Calculated properties

Task: estimate the r2SCAN on HSE06 geometries result for Se on O's site in monoclinic ZrO2 (P21/c) (charge -1, spin 1/2, on the O site with 3 Zr at a mean 2.09 Å, about C1 symmetry, nucleus: Zr with 7 O at 2.04 to 2.34 Å and 1 Se at 3.42 Å, 4.03 Å from the atom with the most spin) (remark: not checked against measurements; the sign means little, as η is near 1).
Answer: C_Q(⁹¹Zr) 28.2 MHz